Computed values

- rock-salt calcium telluride: the study of doping limits (r²SCAN, against HSE06's band edges) n-type Fermi-level pinning position below the conduction band edge -1.08 eV, E_pin(p-type) − E_VBM -0.53 eV, lower of the n-type and p-type doping limits -1.08 eV
- rhombohedral CdZnO2 (R-3m, rhombohedral): the study of doping limits (r²SCAN, against HSE06's band edges) n-type Fermi-level pinning position below the conduction band edge -1.17 eV, E_pin(p-type) − E_VBM 0.70 eV
- Li2ZnSiTe4 (I-42m): the study of doping limits (r²SCAN+rVV10, against HSE06's band edges) n-type Fermi-level pinning position below the conduction band edge 0.79 eV, E_pin(p-type) − E_VBM 0.52 eV
- tetragonal BaAg2GeS4 (I-42m, tetragonal): the study of doping limits (r²SCAN, against HSE06's band edges) n-type Fermi-level pinning position below the conduction band edge 0.90 eV
- rhombohedral LiGe3SbTe5 (R3m, rhombohedral): the study of doping limits (r²SCAN, against HSE06's band edges) n-type Fermi-level pinning position below the conduction band edge 1.033 eV, E_pin(p-type) − E_VBM 0.26 eV
- monoclinic Cu2CdSiSe3S (Cm, monoclinic): the study of doping limits (r²SCAN, against HSE06's band edges) n-type Fermi-level pinning position below the conduction band edge 0.76 eV, E_pin(p-type) − E_VBM 0.13 eV, lower of the n-type and p-type doping limits 0.13 eV
- monoclinic Ag2GeS3 (Cc, monoclinic): the study of doping limits (r²SCAN+rVV10, against HSE06's band edges) n-type Fermi-level pinning position below the conduction band edge 0.48 eV
- CaAg2O4 (I41/a): the study of doping limits (r²SCAN, against HSE06's band edges) n-type Fermi-level pinning position below the conduction band edge -1.22 eV, E_pin(p-type) − E_VBM 0.38 eV
- monoclinic sodium ditellurite (C2/c, monoclinic): the study of doping limits (r²SCAN, against HSE06's band edges) n-type Fermi-level pinning position below the conduction band edge 1.38 eV, E_pin(p-type) − E_VBM 0.85 eV
- tetragonal Ag2BeGeSe4 (I-4, tetragonal): the study of doping limits (r²SCAN, against HSE06's band edges) n-type Fermi-level pinning position below the conduction band edge 0.552 eV, E_pin(p-type) − E_VBM 0.09 eV
- orthorhombic CuCd2AlS4 (Pmn2_1, orthorhombic): the study of doping limits (r²SCAN, against HSE06's band edges) n-type Fermi-level pinning position below the conduction band edge 0.48 eV, E_pin(p-type) − E_VBM 0.60 eV, lower of the n-type and p-type doping limits 0.48 eV
- rhombohedral RbScO2 (R-3m, rhombohedral): the study of doping limits (r²SCAN, against HSE06's band edges) n-type Fermi-level pinning position below the conduction band edge 1.83 eV, E_pin(p-type) − E_VBM 0.53 eV